DFT results

a single oxygen vacancy flanked by 2 N that substitute for 2 O, near the interface of amorphous SiO2 on amorphous InGaZnO4 (at a depth of 1.3 Å in amorphous InGaZnO4 from interface 1) was studied in TASK (remark: one site in one model; a metastable level in HSE06; the glass itself may hold the carrier; the defect moves or rebonds away from this site; a nearby site is lower; a lower state of another sort isn't counted; includes a wider rearrangement of the stack; an unsure charge correction; the same calculation in HSE06 missed its lab check), where its E_t − E_v (+5/+4), a-InGaZnO4 equals 1.58 eV.